Computed values

When aluminum vanadate (AlVO₄) (space group P-1, no. 2) is calculated with r²SCAN+U, the V/N is 12 Å³/atom. We ran DFT-r2SCAN on the (10-10) surface of Ti2SnC MAX phase (space group P63/mmc) and found that its workfunction is 3.9 eV. When Er₃Pd₄Al₄ (space group Immm, no. 71) is calculated with DFT-r2SCAN, the bulk modulus B is 111 GPa. When GaTi₃N₂ (space group P6₃/mmc, no. 194) is calculated with r²SCAN, Reuss's bound at 300 K, the bulk modulus in the Reuss approximation at room temperature from the r2SCAN meta-GGA is 187.4 GPa. When Ag₂InGaO₄ (space group P-3m1, no. 164) is calculated with DFT-r2SCAN, the shear modulus G is 35 GPa and the tensile modulus is 98 GPa. When the Hf₄Rh₅Ir(100) surface (space group Cmmm, no. 65) is calculated with DFT-r2SCAN, the workfunction is 4.3 eV. We ran DFT-r2SCAN on the HfZr₃N(010) surface (space group Pmn2₁, no. 31) and found that its surface energy per unit area is 1.8 J/m². When La₃TaReO₁₀ (space group Cm, no. 8) is calculated with DFT-r2SCAN, the shear modulus G is 41 GPa and the tensile modulus is 110 GPa. We ran DFT-r2SCAN on Zr8C3O2 (space group C2/m) and found that its crystal density is 6.61 g/cm³, its E_compound − E_competing phases is 76 meV/atom, its E_coh is 7.06 eV/atom and its density of states at the Fermi level is 0.50 per eV per atom. When sodium yttrium oxide (NaYO₂) (space group C2/c, no. 15) is calculated with DFT-r2SCAN, the bulk modulus B is 101 GPa. We ran HSE06+D3 on monoclinic zinc tungstate and found that its magnetic moment is 0.0 μB per atom. We ran the study of a defect (r²SCAN+rVV10, against HSE06's band edges) on Mgᵢ in rocksalt lead selenide (space group Fm-3m, no. 225) and found that its formation energy of the defect with the Fermi level at mid-gap, under growth conditions that favour it is 1.07 eV and its energy to form the interstitial from its elemental reservoir at a mid-gap Fermi level is -0.54 eV. We ran DFT-r2SCAN on Ag₄Sn (space group I4/m, no. 87) and found that its magnetic moment is 0.0 μB per atom. When the Y₂Cu₁₆Al(10-10) surface (space group R3m, no. 160) (slab: large) is calculated with RPBE, the E_ads(H) from RPBE is -0.545 eV. We ran DFT-r2SCAN on Sr₂Rh₃P₃ (space group Immm, no. 71) and found that its formation energy from the elements is -1.0 eV/atom. We ran r²SCAN+rVV10 on the WNi₃(100) surface (space group Pmmn, no. 59) (no spin) and found that its surface energy per unit area is 3.0 J/m². We ran DFT-r2SCAN on the Ni2In-type MnNiGa(11-20) surface (slab: large) and found that its meta-GGA (r2SCAN) adsorption energy for *H is -0.734 eV. When Ag₁₆Hg₈Ge₇TcO₃₂ (space group P2, no. 3) is calculated with DFT-r2SCAN, the crystal density is 7.61 g/cm³, the E_compound − E_competing phases is 85 meV/atom, the E_coh is 3.50 eV/atom and the density of states at the Fermi level is 0.06 per eV per atom. We ran RPBE on the Pd₃Te₄(100) surface (space group C2/m, no. 12) and found that its CO adsorption energy using the revised PBE functional of Hammer, Hansen and Nørskov is -0.01 eV, its COOH adsorption energy using the revised PBE functional of Hammer, Hansen and Nørskov is 0.49 eV and its E_ads(CO) − E_ads(COOH) (RPBE) is -0.50 eV. We ran r²SCAN+U on a neutral Fe vacancy in FeF3 (space group Fd-3m) (Fe-rich) and found that its ΔE_f is 12.6 eV. We ran DFT-r2SCAN on GdZrCu4Si4 (space group P4/mmm) (remark: the magnetic order is undecided) and found that its magnetic moment is 0.0 μB per atom. We ran the study of a defect (r²SCAN, against HSE06's band edges) on Niᵢ in GeSi₇ (space group P-43m, no. 215) and found that its formation energy of the defect with the Fermi level at mid-gap, under growth conditions that favour it is 1.85 eV and its energy to form the interstitial from its elemental reservoir at a mid-gap Fermi level is 0.80 eV. We ran r²SCAN+rVV10 on Pt (space group Fm-3m) and found that its formation energy from the elements is 0.0 eV/atom. When the MgHfCo₄(311) surface (space group F-43m, no. 216) is calculated with DFT-r2SCAN, the surface energy per unit area is 2.2 J/m².